Computed values

Task: estimate the HSE06 on r²SCAN geometries result for a Zn atom (bonded to 4 O; 2.22 Å from the defect) at interstitial H (charge -1; as a hydroxyl; nearest metals Zn at 2.2 Å, Zn at 2.3 Å, Ga at 2.4 Å, In at 2.7 Å and In at 3.0 Å) in InGaZnO4 (amorphous) (remark: such values missed their lab check; a learned potential made the glass; it may ionize in a larger cell; metals trap two of the electrons, and in HSE06 such forms are almost never as stable as charge +1; includes a lasting rearrangement of the glass).
Answer: zinc-67 quadrupolar coupling C_Q 19.0 MHz